crystal  space group  functional  result
orthorhombic Ru1 Sb2 Y5  Pnma  r2SCAN+rVV10  states at Fermi level with spin-orbit coupling 0.73 per eV per atom
Sr2IrCu3Sn4  P-4m2  DFT-r2SCAN  mean Bader basin volume (Sr) 19.3 Å³; mean Bader basin volume (Ir) 26.6 Å³; mean Bader basin volume (Cu) 18.2 Å³; mean Bader basin volume (Sn) 25.6 Å³